{"formula": "Ba3NF3", "sg": "P2_1/m", "case": "arsenic replacing nitrogen, 1 in 4", "xc": "r2SCAN", "substitutional energy [eV]": -0.53}
{"formula": "TaAu5", "sg": "C2/m", "case": "(100) surface, 17.9 Å film", "xc": "HSE06", "density of electronic states g(E) within roughly 0.2 eV on either side of the Fermi level [states/eV per atom]": 0.357}